compound  case  method  remark  stable defect charge state q from VBM to CBM of Si [e]
oxygen vacancy (V_O) in the vicinity of the SiO2/Si(001) interface  distance to interface 2 = 3.9 Å, in a-SiO2, Si coordination number 2  HISS  one site in one model; shallow levels aren't counted  0.00